Si(100)-(2×1), with one Cl on each dimer atom, surface Si atom (bonded to Cl and 2 Si, and to Cl of the adsorbate; 1.6 Å below the adsorbate-free surface's top heavy atom) beside reacted Cl2 (split into 2 × Cl (on Si)), coverage 0.85 per nm²
functional: r2SCAN+rVV10
remark: other products may be lower
interatomic distance between bonded Si and Cl atoms: 2.13 Å
smallest bond length d(Si–Si): 2.39 Å
length of the longest silicon–silicon bond: 2.44 Å
bond length between surface Si and adsorbate Cl: 2.08 Å

freestanding (001)-oriented rutile TiO₂ (P42/mnm) film 10 cation layers thick, εxx = εyy = -2%, clean slab
functional: r2SCAN+rVV10
remark: not checked against measurements
average nearest-neighbour bond length in cation plane 1 starting from the higher-vacuum-level face: 1.813 Å
average nearest-neighbour bond length in cation plane 2 starting from the higher-vacuum-level face: 1.911 Å
average nearest-neighbour bond length in cation plane 3 starting from the higher-vacuum-level face: 1.910 Å
average nearest-neighbour bond length in cation plane 4 starting from the higher-vacuum-level face: 1.926 Å
average nearest-neighbour bond length in cation plane 5 starting from the higher-vacuum-level face: 1.925 Å
average nearest-neighbour bond length in cation plane 6 starting from the higher-vacuum-level face: 1.925 Å

reaction Ti(CH3CH(CH3)O)N* → TiN* + CH3CH(CH3)O* on N/Ti-terminated TiN(100)
functional: rev-vdW-DF2
remark: this method puts whole depositions too far uphill
reaction energy relative to isolated adsorbed species, without coadsorbate interactions: 1.17 eV

adsorbed Al atom on I4/mmm Al₄Ca(112) with Al termination, most stable termination, unreconstructed
functional: r2SCAN + transition-state theory with r2SCAN vibrations
remark: this method missed its lab check on pure metals' adatoms
log10[Dd (cm²/s)] across [1̄10] at T = 300 °C: -9.4
base-10 logarithm of the surface mass-transport coefficient δD in cm³ s⁻¹ across [1̄10] at 100 °C, stoichiometric material: -29.4
base-10 logarithm of the surface mass-transport coefficient δD in cm³ s⁻¹ across [1̄10] at 300 °C, stoichiometric material: -22.4
base-10 logarithm of the surface mass-transport coefficient δD in cm³ s⁻¹ across [1̄10] at 400 °C, stoichiometric material: -20.4

isolated ZrO₂(111) slab of 5 cation planes built from the cubic P4̄3m phase, unpassivated, symmetry enforced
functional: r2SCAN+rVV10
remark: not checked against measurements; keeps its phase only while its symmetry is held
cation layer 1 effective coordination number (layers numbered from the higher-vacuum-level side): 6.5
cation layer 2 effective coordination number (layers numbered from the higher-vacuum-level side): 7.3
cation layer 3 effective coordination number (layers numbered from the higher-vacuum-level side): 7.3
cation layer 4 effective coordination number (layers numbered from the higher-vacuum-level side): 7.4
cation layer 5 effective coordination number (layers numbered from the higher-vacuum-level side): 6.4

the gas-phase dissociative ionization e⁻ + Fe(CO)4(OH2) → Fe(CO)4 + H2O⁺ + 2 e⁻
functional: ωB97M-V//ωB97X-D3(BJ)
remark: not checked against measurements; the double hybrid and the other functionals disagree; a ground state's spin is unsure
thermodynamic threshold energy at 0 K: 12.82 eV

trivalent Si (bonded to one Ge, one O and one Si) with added H near the interface of the HfO₂/SiO₂ gate dielectric with strained Si₀.₅Ge₀.₅(001) lattice-matched to Si, 0.4 Å deep in Si₀.₅Ge₀.₅ from interface 4, the bottom (001) face of Si₀.₅Ge₀.₅ in contact with SiO₂
functional: DFT (r2SCAN)
remark: one site in one model; this method missed its lab check
d(Si-H), q = 0: 1.488 Å
harmonic Si-H stretching-mode wavenumber (q = 0): 2178 cm^-1
anharmonic ν̃(Si–H) stretch, charge state 0: 2107 cm^-1
harmonic Si-D stretching-mode wavenumber in the 0 charge state: 1567 cm^-1
anharmonic Si-D stretch wavenumber at charge state 0: 1530 cm^-1

melt-quenched amorphous InGaZnO₄ (quench rate 3 K/ps), O atom (bonded to 2 In and 1 Ga; 3.44 Å from the defect) at an O vacancy (charge 0; the missing O was bonded to 1 In and 2 Ga; nearest metals Ga at 1.7 Å, In at 1.9 Å, Ga at 2.4 Å, In at 3.3 Å and Ga at 3.4 Å)
functional: LAK on r2SCAN geometries
remark: such values missed their lab check; a learned potential made the glass; the sign means little, as η is near 1
¹⁷O quadrupole coupling constant (C_Q): -3.83 MHz

aqueous cleavage of the As-O bond of As(OH)2-OAs(OH)2 (a cluster model of the native oxide of a III-V compound of As) by HF2⁻, adduct-free direct pathway, 1 M etchant, 3 added explicit waters
functional: ωB97M-V/SMD//B3LYP-D4
remark: this method missed its lab check
largest free energy barrier at 25 °C measured from the reactants or any preceding minimum: 58.8 kJ/mol
per-bond log10 TST rate (rate in s⁻¹) for 1 M etchant at T = 25 °C: 2.5
log_10 of the per-bond second-order Eyring rate constant (M⁻¹ s⁻¹) at 25 °C in the dilute limit: 2.5

V_O with added N near the a-Al₂O₃/a-InGaZnO₄ interface, z = 1.6 Å into amorphous InGaZnO₄, with z = 0 at interface 2
functional: DFT (r2SCAN)
remark: one site in one model; includes a wider rearrangement of the stack; not checked against measurements
E_bind of N (isolated-atom reference, positive = stable against loss of the atom), same charge +1 with and without the atom: 2.93 eV

ligand exchange reaction [Ni(H₂O)₆]²⁺ + C₅H₅N → [Ni(C₅H₅N)(H₂O)₅]²⁺ + H₂O in water, ligand, in any protonation state: pyridine
functional: r2SCAN-D4/SMD//B3LYP-D4 with no outer waters
remark: the same calculation in ωB97M-V/SMD missed its lab check; the method's mean absolute error on like measurements is 8.8 log units
log10 of the complex formation constant at 25 °C: 3.9

organosilica glass (SiCOH) with Si:CH3 = 3:2 (model composition Si₂₇C₁₈O₄₅H₅₄), reaction Si-CH3 + HBr → Si-Br + CH4 of one molecule with one Si-CH3 bond, site selected as typical, Si–C distance 1.85 Å, first shell of 3 O and 1 C for the attacked Si, 3 H and 1 Si for the leaving C, Si–C–neighbor angles 108°, 112°, 113°
functional: transition-state theory on r2SCAN+rVV10
remark: not checked against measurements; the glass is a bond-switching model; a higher saddle may lie on the way; no tunnelling or back reaction
log10 prefactor (s⁻¹, incl. ZPE term, 900 °C): 12.4